Simulation summary

Task: estimate the HSE06 on r²SCAN geometries result for an O atom (bonded to 3 In and 1 Ga at 2.05 to 2.24 Å) in amorphous In-Ga oxide (In:Ga = 3:1) (defect-free, quenched sample 5) (remark: such values missed their lab check; a learned potential made the glass).
Answer: NQCC C_Q for ¹⁷O 1.53 MHz

Task: estimate the DFT (r2SCAN) result for (0001) cleavage through a layer of substitutional V on Ru sites in Ru (space group P6_3/mmc, #194) (vanadium sheet concentration 3.95/nm², equivalent to 1 in every 4 primitive planar cells, neutral supercell, split at an interlayer distance of 2.13 Å) (remark: this method missed its lab check; r2SCAN probably overstates the clean faces' magnetism).
Answer: segregation energy per V atom from the bulk to the relaxed fracture surface (negative for an embrittler) 0.07 eV and relative shift of the relaxed separation work from the pure-crystal value 0.8 %